Calculated properties

crystal, system, method, remark, "Ir 4f7/2 binding energy (referenced to the Fermi level, calibrated to one measured line) [eV]", Ir 4f7/2 BE shift from the substrate signal [eV], Ir 4f7/2 BE shift from the substrate line (initial-state part only) [eV], "Ir 4f7/2 XPS shift due to final-state effects, measured from the substrate's own peak [eV]"
adsorbate-free Ir (111) facet, "surface Ir atom (bonded to 9 Ir, and to C of the adsorbate; 0.2 Å above the adsorbate-free surface's top heavy atom; one of 2 alike) beside reacted GaEt3 (split into C2H5Ga (on Ir) and 2 × C2H5 (on Ir)), adsorbed at a surface density of 0.98 × 10¹⁴ per cm²", r2SCAN ΔSCF on r2SCAN+rVV10 geometries, "its lab check passed, but had no case like this; other products may be lower", 60.46, -0.35, -0.45, 0.10